W-Rh compound WRh₂ [I4₁/amd], (001) slab, 17.2 Å slab by SG4 -> density of states within about 0.2 eV of the Fermi level 0.753 states/eV per atom
LaGaSe₂ (lanthanum gallium selenide) [Pmn2₁], neutral Ga monovacancy (VGa), vs. pure elements, 32 atoms/cell by PBEsol -> formation energy 1.1 eV
ordered Cd₀.₅Zn₀.₅S [Cm], (010) slab, 3.9 Å slab by PBEsol -> electron affinity 3.6 eV
ordered Cd₀.₂₅Zn₀.₇₅Se₀.₅Te₀.₅ [R3m], (11-20) slab, 8.4 Å slab by r²SCAN -> ionization potential 5.7 eV
Ag-Cu-Al compound AgCuAl₂ [P3m1], Zn dopant on an Al site (ZnAl) (next to 3 Ag and 9 Al), 1 in every 18 substituted by HSE06 -> density of states within about 0.4 eV of the Fermi level 0.231 states/eV per atom
Ca₃NbN₃ (calcium niobium nitride) [Cmcm], C dopant on a N site (CN) (6-fold site), 1 in every 12 substituted by HSE06 (remark: doubtful: the cells may be in different spin or electronic states, so their differences needn't come from the stated change) -> calculated widest gap near the Fermi level 0.265 eV
W₂NbS₅Te [Cm], As dopant on a S site (AsS) (site 2 of 5), 10% As substitution by LDA -> density of states within about 0.4 eV of the Fermi level 0.482 states/eV per atom
La3AuAg3 [Imm2] by r²SCAN -> calculated band gap 0.0 eV
Sc₃GeTe₂ [C2/c], (010) slab, 12.0 Å slab by HSE06 (remark: doubtful: it includes the strain energy of another functional's geometry) -> surface energy 1.4 J/m²
ordered V₂Hf₀.₅Ti₀.₅O₅ [Amm2] by r2SCAN+D3(BJ)-ATM -> largest spin moment on one atom 1.620 μB
ScCu4P2 [R-3m] by HSE06 (remark: doubtful: it includes the strain energy of another functional's geometry) -> formation energy -0.5 eV per atom
Y-Rh-Ni-Ga compound Y₂RhNi₃Ga₄ [C222] by HSE06 -> density of states within about 0.4 eV of the Fermi level 0.465 states/eV per atom